Computed values

[DFT (r2SCAN)] Pd5SnAs in No. 123: phonon-limited in-plane resistivity ρab at 300 K = 23.38 micro-ohm cm, ρc (phonon-limited, 300 K) = 19.87 micro-ohm cm, electron-phonon coupling constant λ = 0.382, conduction-electron mean free path at 300 K = 7.621 nm
[DFT (PBEsol)] CsKSeS in No. 156: V/N = 36.1 Å^3/atom